rhombohedral ordered MgAl0.5In1.5Se4 (space group #166); DFT-r2SCAN; hole mass (harmonic mean over directions) 0.608 m_e; highest zone-centre vibration of the computed cell 290.0 cm⁻¹; energy of mixing from MgAl2Se4 and MgIn2Se4 in the Fd-3m structure 10.56 meV/atom